Calculated properties

Compound; Space group; Case; Theory; Remark; Formation energy per atom [eV/atom]; experiment
LaPtPdIn; P63mc; -; hybrid DFT (HSE06); doubtful: it includes the strain energy of another functional's geometry; -1.0; -
Mg2SO4; P2/c, #13; -; rev-vdW-DF2; -; -1.7; -
HgCd2Te3 (mercury cadmium telluride); Imm2, #44; -; DFT (r2SCAN); -; -0.4; -
Mg2Pb5S5Se2; Cm, #8; -; DFT (r2SCAN); -; -0.9; -
Nb2Ti2BiSb; I4mm; -; DFT (r2SCAN); -; -0.2; -
Pt-Cu-Au compound Pt2Cu3Au3; P2/m, #10; -; MACE-MPA-0 (machine-learned potential); -; 0.0; -
rock-salt InAs; Fm-3m; -; RPA@r2SCAN; -; -0.1; InAs (F-43m): formation enthalpy = -58.6 kJ/mol (298 K)
Sr-Ca-Pt-Pd compound SrCa3Pt2Pd; R3m, #160; 25% unlike-species pairs, R3m ordering; PET-OMat-S (machine-learned potential); -; -0.7; -